Computed values

## Ru3Co2Al5 in R-3m
PET-OMat-S (machine-learned potential) results
K0: 186 GPa

## BaZnPbGa2 in Imm2
PET-OMAD-S (machine-learned potential) results
K0: 45 GPa

## Sc6O in No. 162
SevenNet-l3i5 (machine-learned potential) results
K0: 137 GPa

## SrCF in No. 12
DFT-PBEsol results
K0: 57 GPa

## WSn2 in No. 70
DFT-PBEsol results
K0: 140 GPa

## Sr3Li4Si2 in No. 12
PET-MAD-S 1.6 (machine-learned potential) results
remark: doubtful: it relaxed to a cell whose proportions differ from the given one's by over 8%
K0: 27 GPa

## Fe2Co3Ge in No. 164
MACE-MPA-0 (machine-learned potential) results
K0: 210 GPa

## CrCo3 in No. 221
MEAM (force field) results
K0: 204 GPa

## WZnAl2 in No. 119
PET-OMAD-S (machine-learned potential) results
K0: 153 GPa

## SrAl2O4 in P21/m
SevenNet-l3i5+D3(BJ) (machine-learned potential) results
K0: 146 GPa

## Cs2SrZn2S4 in No. 12
DFT-PBEsol results
K0: 28 GPa

## Ti4Si2CN in No. 164
MACE-MPA-0 (machine-learned potential) results
K0: 175 GPa

## K2Te5 in No. 12
MACE-MPA-0 (machine-learned potential) results
K0: 12 GPa

## NiPd3Au2Sn8 in No. 6
PET-OMat-S (machine-learned potential) results
K0: 78 GPa

## Co3Ni4Pt in No. 10
EAM (force field) results
K0: 188 GPa

## Sn6GeSi5 in No. 156
GFN1-xTB (tight binding) results
K0: 59 GPa

## SrAgAs in No. 187
PET-MAD-S 1.6 (machine-learned potential) results
K0: 52 GPa

## Sc3Ni2Ag in No. 123
DFT-PBEsol results
K0: 108 GPa

## TiTe5 in Cmmm
MACE-MPA-0 (machine-learned potential) results
K0: 43 GPa

## TiNb3Ga4 in No. 25
DFT (r2SCAN) results
K0: 157 GPa

## AgNa2AsS4 in No. 31
MACE-MPA-0 (machine-learned potential) results
K0: 22 GPa

## Li8Ag in I4/mmm
PET-OMAD-S (machine-learned potential) results
K0: 18 GPa

## Ta2NiMo6 in No. 12
PET-OMat-S (machine-learned potential) results
K0: 222 GPa

## Ba2Mg4Ni2ZnCd in P4mm
PET-OMat-S (machine-learned potential) results
K0: 37 GPa

## WMnFeAl in No. 216
DFT-PBEsol results
K0: 266 GPa

## Sc3Ge4 in No. 63
MACE-MPA-0 (machine-learned potential) results
K0: 81 GPa

## cubic Li2S
PBEsol+D3 results
K0: 47 GPa
measured: bulk modulus = 52 GPa

## SrCaPt6In4 in No. 191
PET-MAD-S 1.6 (machine-learned potential) results
K0: 114 GPa

## MgLa2 in I4/mmm
SevenNet-0 (machine-learned potential) results
remark: doubtful: it relaxed to a cell whose proportions differ from the given one's by over 8%
K0: 33 GPa

## Mo8Co in No. 139
DFT-PBEsol results
K0: 268 GPa

## Ti5Mo4Cu in No. 123
PET-OMat-S (machine-learned potential) results
K0: 151 GPa

## BaMgSn2O6 in R3
MACE-MPA-0 (machine-learned potential) results
K0: 111 GPa